Calculated properties

Compound	Space group	Method	Formation energy [eV/atom]
AuSbO	#54	r2SCAN+rVV10	-0.5